| Formula | Space group | Case | Functional | Remark | Net moment [μB per atom] |
|---|---|---|---|---|---|
| Sr2MnWO6 | P21/c | +1.6% biaxial strain in the (100) plane | r²SCAN+rVV10 | not the ground state | 0.50 |